Relaxed structures from a DFT study of the gas-phase ligand exchange AlH(C2H5)2 + BH3 → AlH2(C2H5) + BH2CH2CH3

They can include metastable forms and fragments. Learned potentials proposed many of the starting structures.

The reactants' complex (1 Al, 1 B, 4 C and 14 H atoms, singlet), relaxed in ωB97X-D3(BJ):
20
pbc="F F F"
Al 0.213 -0.001 -0.123
C 0.115 0.394 -2.027
H 0.569 -0.455 -2.573
H 0.79 1.246 -2.232
C -1.29 0.686 -2.575
H -1.973 -0.164 -2.415
H -1.281 0.901 -3.656
H -1.749 1.553 -2.072
C 1.806 -0.423 0.913
H 2.524 0.408 0.784
H 2.301 -1.29 0.435
C 1.576 -0.7 2.406
H 0.891 -1.55 2.56
H 1.119 0.165 2.913
H 2.514 -0.934 2.937
H -1.163 -0.983 0.393
B -1.675 0.034 0.975
H -0.892 1.029 0.796
H -2.703 0.286 0.411
H -1.692 -0.199 2.151

An intermediate (1 Al, 1 B, 4 C and 14 H atoms, singlet), relaxed in ωB97X-D3(BJ):
20
pbc="F F F"
Al -0.672 -0.92 -0.279
C -1.177 -0.002 -1.921
H -2.265 -0.119 -2.076
H -0.699 -0.528 -2.768
C -0.794 1.487 -1.96
H -1.307 2.061 -1.169
H -1.058 1.961 -2.92
H 0.289 1.628 -1.813
C 0.549 0.21 1.159
H -0.448 0.665 0.899
H 1.162 1.123 1.109
C 0.464 -0.33 2.589
H 1.474 -0.553 2.962
H -0.115 -1.266 2.632
H -0.008 0.39 3.277
H -1.662 -1.746 0.638
B 1.427 -0.773 0.101
H 2.383 -1.203 0.682
H 0.799 -1.863 -0.192
H 1.658 -0.221 -0.95
